diamond (C), complex formed by a substitutional Al impurity and a monovacancy, net spin 0 μB at charge +1 and 1 μB at charge 0
functional: HISS
remark: such values missed their lab check
emission width at 0 K (electron capture at charge +1): 0.30 eV
emission width at 0 K (hole capture at charge 0): 0.31 eV

monoclinic HfO$_{2}$, complex formed by a Si-for-Hf substitution and an interstitial H atom, net spin 0 μB at charge +1 and 1 μB at charge 0
functional: HISS
remark: one charge is never the lowest (negative U); one vibration describes it poorly; the host also self-traps holes; such values missed their lab check
emission width at 0 K (hole capture at charge 0): 0.51 eV

Si, complex formed by a substitutional Ge impurity and interstitial Si, net spin 0 μB at charge +2 and 1 μB at charge +1
functional: HISS
remark: one charge is never the lowest (negative U); such values missed their lab check
emission width at 0 K (hole capture at charge +1): 0.21 eV